compound  space group  system  method  calculated band gap E$_{g}$ [eV]
rhombohedral Zr$_{2}$VAl$_{3}$  R$\bar{3}$m  -1.2% [0001] uniaxial strain  HSE  0.00
trigonal SnPbGe$_{2}$Te$_{6}$  P312  +0.5% (0001) biaxial strain  HSE12s+SOC  0.00